Simulation summary

With HSE12, we obtain for a (010) slab of monoclinic potassium cyanide [#9] (8.7 Å thick film) an electron affinity of 0.6 eV.

Calculations on the neutral gold vacancy (next to 3 P) in hexagonal AsAu2PSr2 [#187] (24-site supercell, all Δμ = 0 relative to the elemental phases) with DFT (r2SCAN) yield a formation energy of 0.9 eV.

With PBEsol+DMFT, we obtain for a (100) slab of tetragonal BaPd2SbSn [#129] (4.7 Å thick film) a largest lasting moment of a d shell in the paramagnet of 0.023 μB, a largest instantaneous moment of a d shell of 0.648 μB and a mass enhancement of the quasiparticles of 1.009.

Calculations on tetragonal Ru4Sn6Y [#121] with r2SCAN+SOC (remark: doubtful: it includes the strain energy of another functional's geometry) yield a formation energy of -0.3 eV/atom.

Calculations on orthorhombic Fe7Mn [#65] with DFT (PBEsol) yield a bulk modulus of 227 GPa.

With hybrid DFT (HSE06), we obtain for the (110) surface of YHfCu4 [P4/mmm] (9.4 Å film) a work function of 3.8 eV.

With DFT (LDA), we obtain for the (001) surface of VCoAs [Pnma] (10.3 Å film) a density of states within about 0.2 eV of the Fermi level of 0.985 states/eV per atom, a spin polarisation near the Fermi level of -14.23 % and a largest spin moment on one atom of 1.081 μB.

Calculations on a substitutional iron impurity at the nickel site in tetragonal CrNiPt2 [#119] (1 out of 8) with N12 yield a density of states within about 0.4 eV of the Fermi level of 1.172 states/eV per atom, a spin polarisation near the Fermi level of -3.34 %, a net spin moment of the cell of 3.485 μB and a largest spin moment on one atom of 2.517 μB.

Calculations on NdCoSb2 [P4/nmm] with vdW-DF2 yield a density of states within about 0.2 eV of the Fermi level of 1.769 states/eV per atom and a largest spin moment on one atom of 3.113 μB.

With DFT (r2SCAN), we obtain for tetragonal AuCuMg8O10 [#83] a density of 5.244 g/cm³, a mean distance to the nearest neighbour of 2.066 Å, a lattice constant a of 6.838 Å, a lattice constant c of 4.165 Å, a mean distance from Cu to its 6 nearest neighbours of 2.194 Å and a mean distance from Au to its 6 nearest neighbours of 2.253 Å.

Calculations on a substitutional barium impurity at the strontium site (4-fold site) in tetragonal Mg2Sr3 [#127] (1 out of 18) with DFT (r2SCAN) yield a density of states within about 0.4 eV of the Fermi level of 0.970 states/eV per atom.

With hybrid DFT (HSE06), we obtain for a (110) slab of monoclinic copper antimony disulfide [#15] (14.7 Å thick film) (remark: doubtful: this k-mesh is coarse for a metal) an electron affinity of 4.3 eV. In the lab, CuSbS2 (Pnma) shows an electron affinity of 3.43 eV (XPS).

With DFT (PBEsol), we obtain for a (001) slab of orthorhombic Mo6Ta5Zr [#71] (13.6 Å thick film) a surface energy of 3.0 J/m2.

Calculations on orthorhombic Bi3Cu4Ge2Hf4SbSi2 [#42] with DFT (PBEsol) yield a calculated band gap of 0.0 eV.

Calculations on a substitutional aluminum impurity at the tin site in monoclinic Ba2SnZn [#11] (1 out of 8) with DFT (r2SCAN) yield a substitution energy of 1.6 eV.

With HISS, we obtain for a thin (110)-oriented layer of CuTiZr (around 9 angstroms thick, outermost copper swapped out for lithium) a calculated band gap of 0.0 eV.

Calculations on tetragonal Al5CoNi3Pt [#99] with rev-vdW-DF2 yield a density of states within about 0.4 eV of the Fermi level of 0.461 states/eV per atom.

Calculations on a neutral Ir-on-Ni antisite in LaIr3Ni2 [P6/mmm] (36-atom cell, from the pure elements) with DFT (r2SCAN) yield a formation energy of 0.4 eV.

With DFT (r2SCAN), we obtain for a (001) slab of tetragonal BiTiZn [#139] (13.7 Å thick film) a work function of 4.1 eV.

Calculations on a (010) slab of monoclinic Au4CuPd3 [#12] (6.0 Å thick film) with HISS yield a calculated band gap of 0.0 eV.

Calculations on a substitutional zinc impurity at the aluminum site in hexagonal barium aluminate [#182] (1 out of 12) with GAM yield a net spin moment of the cell of 1 μB and a largest spin moment on one atom of 0.143 μB.

Calculations on tetragonal BaPt2Zn4 [#136] with r2SCAN+D3(BJ) yield a formation energy of -0.6 eV/atom.

Calculations on monoclinic ClCuIn2Se3 [#8] with TM yield a mean electron effective mass of 0.14 m_e.

Calculations on a (110) slab of cubic CaSnSr [#216] (13.6 Å thick film) with HSEsol yield a calculated smallest direct gap of 0.815 eV.